Within r²SCAN+U, Ni$_5$Al$_6$O$_8$(AsO$_4$)$_4$ (space group C2/m) is found to have a rigidity modulus of 94 GPa and a Young's modulus of 238 GPa.
CaV7O8 (space group C2/m) was studied in r²SCAN+U, where its rigidity modulus equals 94 GPa and its Young's modulus equals 240 GPa.
Ir8Zn4GaSi3 (space group P4/mmm) was studied in r²SCAN, where its rigidity modulus equals 84 GPa and its Young's modulus equals 226 GPa.
MnIn$_2$I$_4$ (space group I$\bar{4}$2m) was studied in r²SCAN+U+rVV10, where its rigidity modulus equals 4 GPa and its Young's modulus equals 11 GPa.